Simulation summary

Task: estimate the optB88-vdW result for body-centered cubic V.
Answer: mean density of states in a window of roughly ±0.4 eV centred on EF 1.581 states/eV per atom

Task: estimate the DFT (LDA) result for cubic Al4 Co1 Os3 (Im3̄m).
Answer: mean density of states in a window of roughly ±0.4 eV centred on EF 0.659 states/eV per atom, Hill-averaged shear modulus GH 121.7 GPa, isotropic Young's modulus in the Voigt–Reuss–Hill (VRH) scheme 313.8 GPa, maximum zone-centre vibrational frequency of the computational cell 395.2 cm-1, energy relative to the composition-weighted average of OsAl and CoAl in their Pm3̄m forms 26.32 meV/atom and isotropic Poisson ratio (VRH) 0.289

Q: What does AM05 give for Li (Fm-3m)?
A: The mean density of states in a window of roughly ±0.4 eV centred on EF is 0.486 states/eV per atom, the Hill-averaged shear modulus GH is 6.15 GPa, the isotropic Young's modulus in the Voigt–Reuss–Hill (VRH) scheme is 15.85 GPa, the elastic stiffness constant C11 is 14.94 GPa, the elastic stiffness constant C12 is 11.31 GPa and the elastic stiffness constant C44 is 13.04 GPa.
In experiments on Li (Im-3m), the Young's modulus is 12 GPa. In experiments on Li (β (bcc, A2), Im-3m), the shear modulus is 4.2 GPa.

Q: What does DFT-PBE give for cubic NiAs₂?
A: The mean density of states in a window of roughly ±0.4 eV centred on EF is 0.292 states/eV per atom.